First-principles data

[HSE] O-vacancy complex with 2 N in place of 2 neighboring O, near the interface between amorphous Al₂O₃ and the amorphous InGaZnO₄ beneath it, 0.6 Å into the amorphous Al2O3 from interface 1 (remark: one site in one model; a metastable level; a nearby site is lower; a lower state of another sort isn't counted; the defect moves or rebonds away from this site; includes a wider rearrangement of the stack; this method missed its lab check): transition level above valence band of amorphous InGaZnO4 (+4/+3) = 2.34 eV
[r²SCAN] interstitial H near the interface of amorphous SiO2 on amorphous InGaZnO4 (model 2), 0.2 Å into the amorphous InGaZnO4 from interface 1, bonded to 1 O at charge +1, bonded to 1 In + 1 Zn at charge -1 (remark: one site in one model; one charge is only metastable; the glass itself may hold the carrier; includes a wider rearrangement of the stack; the same calculation in HSE06 missed its lab check): transition level above valence band of amorphous InGaZnO4 (+1/-1) = 2.37 eV
[HISS] O interstitial near the amorphous HfO₂/amorphous InGaZnO₄ interface, 1.8 Å into the amorphous HfO2 from interface 1, bonded to 3 Hf at charge +2, bonded to 1 Ga + 2 Hf + 1 In at charge -2 (remark: one site in one model; a metastable level in HSE06; the defect moves or rebonds away from this site; not converged with the cell's size; the same calculation in HSE06 missed its lab check): transition level above valence band of amorphous InGaZnO4 (+2/+1) = 2.50 eV